We ran r2SCAN on Au₄P₄PbSn (space group Amm2, orthorhombic) (under biaxial strain of -2.25% in the (001) plane, other dimensions fixed) and found that its strain energy Es is 15.26 meV per atom and its average in-plane normal stress (+ tensile, − compressive) is -5.546 GPa.
We ran MACE-MPA-0 (machine-learned potential) on Ba₂CuHgO₄ (space group P4/mmm, tetragonal) (under biaxial strain of +3% in the (001) plane, other dimensions fixed) and found that its strain energy Es is 16.50 meV per atom and its average in-plane normal stress (+ tensile, − compressive) is 4.304 GPa.
We ran MACE-MPA-0 (machine-learned potential) on ordered Hf₀.₁₂₅Zr₀.₈₇₅N (space group C2/m, monoclinic) ((001) in-plane biaxial strain of -1.5%) and found that its strain energy Es is 6.976 meV per atom and its average in-plane normal stress (+ tensile, − compressive) is -6.220 GPa.
We ran PBE on ordered Hf₀.₅Zr₀.₂₅Ti₀.₂₅O₂ (space group Cmm2, orthorhombic) (uniaxially strained by -3% along [100]) (remark: doubtful) and found that its strain energy Es is 13.38 meV per atom.
When Si₄TaTi₃ (space group Pmmm, orthorhombic) ((001) in-plane biaxial strain of +0.8%) is calculated with PET-OMAD-S (machine-learned potential), the strain energy Es is 1.049 meV per atom and the average in-plane normal stress (+ tensile, − compressive) is 1.474 GPa.
We ran SevenNet-l3i5 (machine-learned potential) on BiMg₂SbYb (space group P3m1, trigonal) (uniaxially strained by -2.25% along [0001]) and found that its strain energy Es is 2.116 meV per atom and its uniaxial tensile stress (negative in compression) is -0.973 GPa.
We ran PBE on GeSi₃Sn₂ (space group Imm2, orthorhombic) ((001) in-plane biaxial strain of +1%) and found that its strain energy Es is 1.513 meV per atom and its average in-plane normal stress (+ tensile, − compressive) is 1.023 GPa.
When Ba₂LaNbO₆ (space group C2/m, monoclinic) ((001) in-plane biaxial strain of -1.2%) is calculated with PBE, the strain energy Es is 2.485 meV per atom and the average in-plane normal stress (+ tensile, − compressive) is -2.043 GPa.
When MnNi₃ (space group Pm3̄m, cubic) ((110) in-plane biaxial strain of -1.6%) is calculated with MEAM (force field), the strain energy Es is 5.559 meV per atom and the average in-plane normal stress (+ tensile, − compressive) is -4.981 GPa.
When TaW6 (space group C2/m) (-2.4% biaxial strain in the (001) plane) is calculated with PBEsol, the strain energy Es is 33.65 meV per atom and the average in-plane normal stress (+ tensile, − compressive) is -14.35 GPa.
We ran PET-OMAD-S (machine-learned potential) on GeO₆Si₂ (space group C2, monoclinic) (ε = +1.5% along [100], all other strain components zero) and found that its strain energy Es is 0.612 meV per atom and its uniaxial tensile stress (negative in compression) is 0.995 GPa.
We ran PBEsol on ordered In₀.₇₅Ga₀.₂₅As₀.₂₅Sb₀.₇₅ (space group Cm, monoclinic) (uniaxially strained by +0.75% along [100]) and found that its strain energy Es is 0.399 meV per atom and its uniaxial tensile stress (negative in compression) is 0.563 GPa.
When Si2GeSn (space group R3m) (-0.5% uniaxial strain along [11-20]) is calculated with CHGNet 0.3.0 (machine-learned potential) (remark: doubtful: it relaxed to a cell whose proportions differ from the given one's by over 8%), the strain energy Es is 0.044 meV per atom and the uniaxial tensile stress (negative in compression) is -0.096 GPa.
We ran GFN1-xTB (tight binding) on Si₅Sn₇ (space group P3m1, trigonal) (uniaxially strained by -1.2% along [112̄0]) and found that its strain energy Es is 0.693 meV per atom and its uniaxial tensile stress (negative in compression) is -0.421 GPa.
We ran PBE on yttrium scandate (space group P6₃/mmc, hexagonal) ((101̄0) in-plane biaxial strain of -1.2%) and found that its strain energy Es is 3.046 meV per atom and its average in-plane normal stress (+ tensile, − compressive) is -2.878 GPa.
We ran PBEsol on ordered SrZr₀.₅Ti₀.₅O₃ (space group P4/mcc, tetragonal) ((001) in-plane biaxial strain of +3%) and found that its strain energy Es is 20.28 meV per atom and its average in-plane normal stress (+ tensile, − compressive) is 8.413 GPa.